Computed values

With r2SCAN ΔSCF on r2SCAN+rVV10 geometries, we obtain for a Fe atom (in CHFeO2; bonded to 2 O, and to 2 O of the surface) of the adsorbed product of the step O-Fe(C5H5)* + HCOOH → O-Fe(O2CH)* + CpH (earlier: FeCp2 binds at O-H and loses Cp as CpH) on (101) surface of α-cristobalite SiO2 with a single-silanol density of 4.9 nm⁻² (adsorption density 0.61 nm⁻²) (remark: not checked against measurements; the product may have lower forms; about the mean of a spin-split line; functionals disagree widely; less sure for a transition metal in a compound) an initial-state part of the Fe 2p3/2 shift (relative to Fe bonded to 10 C in gaseous FeCp2) of 1.49 eV.